Computed values

Sc2AlN3 (#164), (10-10) surface plane, 5.4 Å film
functional: DFT-PBE
ionization energy: 4.9 eV

chalcopyrite ZnSiAs2 (I-42d), (110) surface, 4.0 Å film
functional: DFT-PBEsol
ionization energy: 5.5 eV

GaAlO3, (100) film, about 12 Å thick (on the ordered crystal's own axes)
functional: DFT-PBE
ionization energy: 6.8 eV

ordered InP0.8Sb0.2 (#160), (11-20) surface plane, 6.4 Å film
functional: vdW-DF-cx
ionization energy: 5.0 eV

CaCdI4 (#10), two-dimensional structure, 3 layers
functional: PBE+D3(BJ)
ionization energy: 6.5 eV

Ga2NAs (#160), (11-20) surface plane, 3.6 Å film
functional: DFT-r2SCAN
ionization energy: 5.7 eV

rutile tin dioxide, (100) surface plane, 7.2 Å film
functional: PBE+D3(BJ)
ionization energy: 8.0 eV
lab value: SnO2 (P42/mnm): ionisation energy = 7.9 eV (valence band maximum relative to vacuum)

In2GaSb2Bi (#44), (010) surface plane, 4.6 Å film
functional: DFT-PBEsol
ionization energy: 4.5 eV

ordered Ga0.75Al0.25P0.5As0.5 (#160), (11-20) surface plane, 3.9 Å film
functional: DFT-r2SCAN
ionization energy: 5.7 eV

boron nitride (BN) (#187), two-dimensional structure, 2 layers
functional: DFT (LDA)
remark: doubtful
ionization energy: 6.2 eV

In6Te3Se2S, two-dimensional structure
functional: r²SCAN+D3(BJ)
remark: doubtful
ionization energy: 5.8 eV

CdI2-type hafnium diselenide, two-dimensional structure, 1 layer
functional: rVV10
ionization energy: 5.5 eV

GaAlSb2 (R3m), (11-20) surface, 4.3 Å film
functional: HSEsol
ionization energy: 5.4 eV

wurtzite aluminum arsenide, (10-10) surface plane, 6.9 Å film
functional: DFT (LDA)
ionization energy: 5.5 eV
lab value: AlAs (F-43m): ionisation energy = 6 eV

NaAlSi (#129), (100) surface plane, 4.1 Å film
functional: RPBE
ionization energy: 3.1 eV

InGaSSe (R3m), sheet, 2 layers
functional: r²SCAN+D3(BJ)
remark: doubtful
ionization energy: 6.5 eV

CsCl-type cesium iodide, (110) surface plane, 19.1 Å film
functional: RPBE+D3(BJ)
ionization energy: 4.9 eV
lab value: CsI (Pm-3m): ionisation energy = 6.4 eV (photoemission threshold)

ordered Mg0.6Zn0.4O (#71), (010) surface plane, 8.6 Å film
functional: DFT-r2SCAN
ionization energy: 5.3 eV

ordered In0.8Ga0.2As0.4Sb0.6 (#8), (010) surface plane, 4.4 Å film
functional: DFT-HSE06
ionization energy: 5.3 eV

Mg3NiC4 (Immm), (010) surface, 4.3 Å film
functional: DFT-PBE
ionization energy: 4.1 eV

TiSnS4 (#74), (110) surface plane, 12.5 Å film
functional: RPBE
ionization energy: 5.9 eV

CuPt-ordered GaP0.5As0.5, (11-20) surface plane, 9.7 Å film
functional: DFT (LDA)
ionization energy: 5.3 eV

ordered Sc0.5Al0.5N (#166), (11-20) surface plane, 7.6 Å film
functional: DFT-PBEsol
ionization energy: 3.7 eV

Sc5AlN6 (#12), (100) surface plane, 6.7 Å film
functional: DFT (LDA)
ionization energy: 3.7 eV

AgCrP2Se6 (#5), two-dimensional structure, 2 layers
functional: DFT-PBE
ionization energy: 5.2 eV

ordered Hf0.5Zr0.5O2 (#88), (110) surface plane, 7.1 Å film
functional: DFT-PBEsol
ionization energy: 5.8 eV

MnBi2Te4 (#166), two-dimensional structure, 2 layers
functional: PBE+D3(BJ)
ionization energy: 4.6 eV

B2Te5 (I4/m), (100) surface, 7.6 Å film
functional: DFT-r2SCAN
ionization energy: 5.1 eV

pyrite-type zinc diselenide, (110) surface plane, 8.8 Å film
functional: DFT-PBEsol
ionization energy: 5.2 eV

B1 lead(II) sulfide, (110) surface plane, 8.3 Å film
functional: HSE06@PBE
ionization energy: 5.0 eV
lab value: PbS (Fm-3m): ionisation energy = 5 eV (photoemission threshold)

Al2AsP (Pmc21), (010) surface, 13.6 Å film
functional: DFT-r2SCAN
ionization energy: 5.6 eV

indium monosulfide (InS) (#194), two-dimensional structure, 1 layer
functional: PBE0@PBE
ionization energy: 7.3 eV